DFT results

Task: estimate the DFT (PBEsol) result for Au2MgBaSi2 (space group P-3m1).
Answer: elastic constant C33 97.47 GPa, elastic constant C44 35.04 GPa, Drude plasma energy (mean over directions) 4.584 eV, Drude plasma energy (in the basal plane) 4.927 eV, resistivity times mean free path, ρλ (mean over directions) 15.26 10⁻¹⁶ Ω m² and resistivity times mean free path, ρλ (in the basal plane) 13.91 10⁻¹⁶ Ω m²